Calculated properties

Calculations on (O₂)_i in a-InZnO (In:Zn = 1:2) (mean across sites adjacent to voids) with HISS (remark: a learned potential made the glass; not checked against measurements, and a related check on crystals missed) yield an effective correlation energy U of 0.67 eV.

With TASK, we obtain for a Ga vacancy near the Si₃N₄/Al₀.₂₅Ga₀.₇₅N interface, polar faces (site 0.7 Å inside Al₀.₂₅Ga₀.₇₅N from interface 1, where the metal face (0001) of Al₀.₂₅Ga₀.₇₅N meets Si₃N₄, with 4 N nearest neighbours) (remark: one site in one model; includes a wider rearrangement of the stack; not converged with the cell's size; the same calculation in HSE06 missed its lab check) an effective correlation energy U (charge +3) of 0.98 eV and an effective correlation energy U (charge +2) of -0.44 eV.

Calculations on near-interface H interstitial in Al₂O₃/Si(001) (1.0 Å inside a-Al₂O₃, from interface 2, the lower Si(001)/a-Al₂O₃ interface, bonded to 1 O in the +1 charge state and to 1 Si in the -1 state) with DFT-r2SCAN (remark: one site in one model; its rebonding leaves an atom further out short of a bond; its depth differs with its charge; the same calculation in HSE06 missed its lab check) yield an effective correlation energy U (charge 0) of -2.23 eV.

With DFT-r2SCAN, we obtain for V_Ga near the interface of pseudomorphic Al₀.₅Ga₀.₅N on GaN(0001) (GaN (0001) Ga-face against Al₀.₅Ga₀.₅N, interface 1, 3.6 Å into GaN, site bonded to 4 N) (remark: one site in one model; the defect moves or rebonds away from this site; a broken-symmetry spin state; the same calculation in HSE06 missed its lab check) an effective correlation energy U (charge +2) of -0.41 eV and an effective correlation energy U (charge +1) of 0.10 eV.

With DD-PBE0, we obtain for an interstitial O2 molecule in amorphous In-Ga-Zn oxide (In:Ga:Zn = 2:1:1) (at a site beside a void where it rests at charge 0 as a triplet O2 molecule, with O bonded to In at 2.56 Å, and O bonded to no metal) (remark: a learned potential made the glass; not checked against measurements, and a related check on crystals missed; one site in one model) an effective correlation energy U of 0.31 eV.

With TASK, we obtain for near-interface oxygen vacancy in a-La₂O₃/a-HfO₂ (interface 2, depth 5.8 Å into a-La₂O₃, 4 lanthanum neighbors) (remark: one site in one model; includes a wider rearrangement of the stack; not converged with the cell's size; a lower structure may be missing; the same calculation in HSE06 missed its lab check) an effective correlation energy U (charge +1) of 0.88 eV.

With DFT-r2SCAN, we obtain for a Ge vacancy near the GeO₂/Ge(001) interface (8.4 Å into Ge from interface 2, 4-fold Ge-coordinated site) (remark: one site in one model; not converged with the cell's size; the same calculation in HSE06 missed its lab check) an effective correlation energy U (charge 0) of 0.32 eV, an effective correlation energy U (charge -1) of 0.14 eV, an effective correlation energy U (charge -2) of 0.48 eV and an effective correlation energy U (charge -3) of 0.24 eV.

With DFT-HSE06, we obtain for N-on-O substitutional defect near the amorphous SiO₂/amorphous InGaZnO₄ heterointerface (interface 1, depth 5.5 Å into a-SiO₂, 2 silicon neighbors) (remark: one site in one model; includes a wider rearrangement of the stack; not converged with the cell's size; an unsure charge correction; this method missed its lab check) an effective correlation energy U (charge +4) of -0.15 eV, an effective correlation energy U (charge +3) of 0.85 eV and an effective correlation energy U (charge +2) of 0.50 eV.